Calculated properties

1. NaMn2Te4 [No. 166]: r²SCAN+rVV10 Mn-projected spin moment magnitude from a calculation with spin-orbit coupling 3.96 μ_B, net spin magnetic moment including spin–orbit interaction 7.16 μB per formula unit
2. RhPt12Zn3 [No. 123]: DFT (r2SCAN) Rh-projected spin moment magnitude from a calculation with spin-orbit coupling 0.85 μ_B
3. Mo3CoPtN [No. 198]: DFT (r2SCAN) Co-projected spin moment magnitude from a calculation with spin-orbit coupling 1.70 μ_B, net spin magnetic moment including spin–orbit interaction 1.48 μB per formula unit
4. Li2NpO4 [Pnma]: r²SCAN+U Np-projected spin moment magnitude from a calculation with spin-orbit coupling 0.87 μ_B